According to r2SCAN+rVV10, the reaction MoOF4 → MoF4* + O* at a full inhibitor layer of butanethiol (bound by BuSH → C4H9S* + ½ H2; 6.1 per nm²), less one molecule per cell, on bare W(110) (1.48 nm² cell) (remark: the reference layer relaxed to a lower form) has a Bader charge of the reacting W atom at the transition state of 0.51 e, a Bader charge of the reacting Mo atom at the transition state of 1.84 e and a Bader charge of the reacting O atom at the transition state of -1.16 e.